Calculated properties

Q: What does r2SCAN give for Na(ClO2)F2 [Cmcm]?
A: The energy separation between the two highest valence bands is 0.00 eV.

Task: estimate the r2SCAN+rVV10 result for C5H8ClNO3 [P212121].
Answer: energy separation between the two highest valence bands 0.00 eV

Task: estimate the r2SCAN+rVV10 result for C$_{10}$H$_{16}$Cl$_2$N$_2$O$_4$ [#14].
Answer: energy separation between the two highest valence bands 0.00 eV

Task: estimate the r2SCAN result for K$_2$TeO$_3$ [#147].
Answer: energy separation between the two highest valence bands 0.25 eV

Q: What does r2SCAN+rVV10 give for AgIn$_3$P$_2$Te$_2$ [#115]?
A: The energy separation between the two highest valence bands is 0.00 eV.

Q: What does r2SCAN give for Pr$_3$AsS$_5$Cl$_2$ [#9]?
A: The energy separation between the two highest valence bands is 0.00 eV.

Q: What does r2SCAN+rVV10 give for FrRb$_2$Br$_3$ [#164]?
A: The energy separation between the two highest valence bands is 0.00 eV.

Task: estimate the r2SCAN result for LiBrF$_4$ [#82].
Answer: energy separation between the two highest valence bands 1.48 eV

Q: What does r2SCAN+rVV10 give for Na2PbBr4 [Cmmm]?
A: The energy separation between the two highest valence bands is 0.87 eV.

Q: What does r2SCAN give for Na$_4$TlRh$_3$O$_8$ [#166]?
A: The energy separation between the two highest valence bands is 0.15 eV.

Task: estimate the r2SCAN+rVV10 result for C$_6$H$_{14}$Cl$_3$N$_2$NaO$_8$ [#2].
Answer: energy separation between the two highest valence bands 0.10 eV

Task: estimate the r2SCAN result for Ba$_2$ThO$_4$ [#55].
Answer: energy separation between the two highest valence bands 0.00 eV

Q: What does r2SCAN+rVV10 give for Mg$_3$Si$_4$O$_{10}$(O$_2$) [#9]?
A: The energy separation between the two highest valence bands is 0.00 eV.

Q: What does r2SCAN give for Ba$_3$AlN$_3$ [#176]?
A: The energy separation between the two highest valence bands is 0.00 eV.

Task: estimate the r2SCAN result for Rb$_3$Ag(SeO$_4$)$_2$ [#164].
Answer: energy separation between the two highest valence bands 0.00 eV

Q: What does r2SCAN+rVV10 give for C$_{14}$H$_{17}$BF$_2$N$_4$ [#2]?
A: The energy separation between the two highest valence bands is 0.10 eV.

Q: What does r2SCAN give for Zn$_2$InSbO$_6$ [#15]?
A: The energy separation between the two highest valence bands is 0.00 eV.

Q: What does r2SCAN give for CuScAs2O7 [C2]?
A: The energy separation between the two highest valence bands is 0.59 eV.

Task: estimate the r2SCAN result for Ta$_9$VO$_{25}$ [#82].
Answer: energy separation between the two highest valence bands 0.00 eV

Task: estimate the r2SCAN+rVV10 result for C$_5$H$_6$N$_2$S [#15].
Answer: energy separation between the two highest valence bands 0.00 eV

Task: estimate the r2SCAN+rVV10 result for RbNdSe4 [P4/nbm].
Answer: energy separation between the two highest valence bands 0.68 eV

Task: estimate the r2SCAN+rVV10 result for C16H13Br4N [P-1].
Answer: energy separation between the two highest valence bands 0.00 eV

Q: What does r2SCAN+rVV10 give for C$_{10}$H$_{10}$N$_4$O$_2$S$_2$ [#2]?
A: The energy separation between the two highest valence bands is 0.23 eV.

Task: estimate the r2SCAN+rVV10 result for CsNa$_2$SbS$_4$ [#121].
Answer: energy separation between the two highest valence bands 0.00 eV